DFT results

WC predicts that Sc₃Cu₄Si₂ in P-62m (remark: doubtful: it includes the strain energy of another functional's geometry) has a ΔEf of -0.56 eV atom⁻¹.

r2SCAN+D3(BJ)-ATM predicts that CsTlI₄ in P2₁/c has a ΔEf of -1.11 eV atom⁻¹.

r2SCAN meta-GGA predicts that SrW₆S₈ in R-3 has a ΔEf of -0.83 eV atom⁻¹.

PET-OMat-S (machine-learned potential) gives InGa6P4Sb3 in Cm a ΔEf of -0.22 eV atom⁻¹.

WC predicts that VB₃ in C2/m (remark: doubtful: it includes the strain energy of another functional's geometry) has a ΔEf of -0.54 eV atom⁻¹.

DFT-LDA gives Fe2CoNi5 in Cmmm (remark: doubtful: it includes the strain energy of another functional's geometry) a ΔEf of -0.03 eV atom⁻¹.

SevenNet-0 (machine-learned potential) predicts that Hf₂Pd₃In in P-3m1 has a ΔEf of -0.68 eV atom⁻¹.

DFT-LDA predicts that Nb₄CrFeB₄ in P4/m has a ΔEf of -0.67 eV atom⁻¹.

Experimentally, SnBr2 (Pnma) has a formation enthalpy of -63.6 kcal/mol (single crystal, 298 K). DFT-LDA gives SnBr₂ in P6₃/m (remark: doubtful: it includes the strain energy of another functional's geometry) a ΔEf of -1.02 eV atom⁻¹.

HSE06 hybrid DFT predicts that Ca₃In₃Sn₂ in Cmcm (remark: doubtful: it includes the strain energy of another functional's geometry) has a ΔEf of -0.47 eV atom⁻¹.

BEEF-vdW predicts that U₃Ga₅ in Cmmm has a ΔEf of -0.17 eV atom⁻¹.

vdW-DF-C09 predicts that a freestanding sheet of ordered MoSe₀.₅Te₁.₅ in C2/m (thickness 1 layer) has a ΔEf of -0.21 eV atom⁻¹.

HSE06 hybrid DFT gives Sc3RhGaAl2Sn2 in Amm2 (remark: doubtful: it includes the strain energy of another functional's geometry) a ΔEf of -0.81 eV atom⁻¹.

r2SCAN meta-GGA gives La₂PtSi in P2₁/m a ΔEf of -1.01 eV atom⁻¹.

r2SCAN+SOC predicts that SrPtIn in P-62m (remark: doubtful: it includes the strain energy of another functional's geometry) has a ΔEf of -0.82 eV atom⁻¹.

SevenNet-0 (machine-learned potential) predicts that Cs₂Ru₄AsP₃ in Amm2 has a ΔEf of -0.59 eV atom⁻¹.

r2SCAN meta-GGA gives La8IrPt5 in I-4 a ΔEf of -1.07 eV atom⁻¹.

MACE-MPA-0 (machine-learned potential) gives V₂W in P6₃/mmc a ΔEf of -0.02 eV atom⁻¹.

DFT (PBEsol) predicts that VGe in P2₁3 has a ΔEf of -0.33 eV atom⁻¹.

DFT (PBEsol) predicts that Ca₃Nb₃Ir₆AlZn₂ in F222 has a ΔEf of -0.43 eV atom⁻¹.

r2SCAN+SOC predicts that TaNb3Pd8 in Immm (remark: doubtful: it includes the strain energy of another functional's geometry) has a ΔEf of -0.41 eV atom⁻¹.

r2SCAN meta-GGA gives NbW₆CN₆ in P3m1 a ΔEf of -0.36 eV atom⁻¹.

DFT (PBEsol) predicts that Ba₃Pd₃Ga₂SiGe₆ in Fmm2 has a ΔEf of -0.62 eV atom⁻¹.

SCAN+rVV10 predicts that CdZn₂HgS₃Se in P1 (remark: doubtful: it includes the strain energy of another functional's geometry) has a ΔEf of -0.66 eV atom⁻¹.